Computed values

YScZnAg (F-43m)
functional: PBEsol
cell volume per atom: 21 A^3/atom

K2LaYO4 (No. 10)
functional: PBEsol
polycrystalline transverse sound velocity: 3.132 km/s
elastic Debye temperature θD: 403.6 K

YCu4Zn2 (I4/mmm)
functional: PET-OMat-S (machine-learned potential)
VRH shear modulus G: 36.01 GPa
Hill-averaged Young's modulus: 96.60 GPa
C11: 153.9 GPa
C12: 90.91 GPa
C13: 58.00 GPa
C33: 192.2 GPa

AgNi2AlO4 (I-42m), -1.2% biaxial strain in the (110) plane
functional: r2SCAN+rVV10
maximum site-projected spin moment: 1.636 μ_B
energy relative to the unstrained structure: -52.00 meV atom⁻¹
average of the two in-plane principal stresses (tension taken as positive): 2.994 GPa